DFT results

Crystal, Case, Method, Remark, Result
amorphous SnO2, "reaction Sn-O + NH3 → Sn-NH2 + H-O of one molecule with one Sn-O bond, at one 2.05 Å bond picked for a low transition state, with the attacked Sn bonded to 5 O, and the leaving O to 3 Sn at angles of 106° and 126° to the bond, with the molecule beside it, before it reacts", r2SCAN+rVV10, a learned potential made the glass; other bonds change too, Bader charge on the attacked Sn atom 2.49 e; QTAIM charge of the leaving O atom -1.27 e; Bader charge on the N atom of the molecule -1.38 e; Bader charge of the transferred hydrogen 0.53 e
amorphous ZnSnO3, "reaction Sn-O + H2O → Sn-OH + H-O of one molecule with one Sn-O bond, at one 2.03 Å bond picked as typical, with the attacked Sn bonded to 6 O, and the leaving O to 1 Zn and 2 Sn at angles of 106° and 128° to the bond, in the product", r2SCAN+rVV10, a learned potential made the glass; other bonds change too; the molecule falls apart with no barrier; the attacked bond doesn't fully break, Bader charge on the attacked Sn atom 2.54 e; QTAIM charge of the leaving O atom -1.32 e; Bader charge on the O atom of the molecule -1.27 e; Bader charge of the transferred hydrogen 0.65 e